DFT results

When ordered Cs₁.₅Rb₀.₅PdBiAs (Amm2) is calculated with GGA-PBE, the average bond length from Rb to its 2 closest atoms is 3.568 Å.